Calculated properties

Calculations on Ca5AsP7 [Cm] with LAK (remark: doubtful: it includes the strain energy of another functional's geometry) yield a mixing enthalpy with respect to C2/m Ca5P8 and C2/m Ca5As8 of 2.298 meV per atom.
Calculations on Ca5As7P [Cm] with LAK (remark: doubtful: it includes the strain energy of another functional's geometry) yield a mixing enthalpy with respect to C2/m Ca5P8 and C2/m Ca5As8 of 0.642 meV per atom.